First-principles data

Crystal  System  Method  Remark  Result
chlorine interstitial (Cl_i) in a-In-Ga-Zn-O with In:Ga:Zn = 2:3:1  at a site where it rests at charge -1 as a chloride ion, with Cl bonded to In at 2.45 Å, Ga at 2.68 Å, In at 2.89 Å, Fermi level at the conduction band minimum, against ½Cl2  HSE06 (relaxed in HSE06)  a learned potential made the glass; not checked against measurements; one site in one model; includes a lasting rearrangement of the glass  defect formation energy, q = -1 -0.20 eV
anatase TiO2  (112) film at -1% biaxial strain, space group C2/c  r2SCAN+rVV10  not checked against measurements  VBM O fraction 0.97; CBM Ti fraction 0.98